| formula | space group | system | theory | calculated electronic band gap [eV] | observed |
|---|---|---|---|---|---|
| HfPt2 | Cmcm | - | HSE06 | 0.0 | - |
| Zr4ZnGa | I422 | - | HSE06 | 0.0 | - |
| strontium nitride hydride | P-3m1 | in the Ba2NH lattice | GW (G₀W₀@r²SCAN) | 2.5 | - |
| AuAsO2 | P2_1/m | - | DD-RSH-CAM | 2.8 | - |
| Mg2CdZnS4 | R3m | - | PBEsol | 1.9 | - |
| sulfur | Cmme | - | HSE06+D3 | 1.9 | S (native sulfur, Fddd): band gap = 2.6 eV (approximate) |
| ordered Ba2Mg0.5Zn0.5 | P4/mmm | - | r²SCAN | 0.0 | - |
| CaAlAsO | P6_3mc | - | TPSSh | 2.8 | - |
| Ti2ZnGa | P4/mmm | - | LDA | 0.0 | - |
| ZrTi2VN4 | R3m | - | r²SCAN | 0.0 | - |
| Zr3Pd2Zn | P4mm | - | HSE06 | 0.0 | - |
| ordered Hf0.5Zr0.5O2 | I4_1/a | - | MN15 | 7.7 | - |